Compound	Space group	System	Theory	Result
monoclinic IrRh5Al8	P2/m	+1.5% biaxial strain in the (001) plane	r²SCAN	lattice parameter along the a axis 7.257 Å; b lattice parameter 4.255 Å; cell length c 7.217 Å; ρ_calc 7.350 g cm⁻³; average nearest-neighbor distance ⟨d_NN⟩ 2.514 Å; shortest center-to-vertex distance in the Al coordination polyhedron 2.490 Å
tetragonal ordered Hf0.5Zr0.5O2	I4_1/a	-	DFT-LDA	mean atomic volume 10.7 Å^3/atom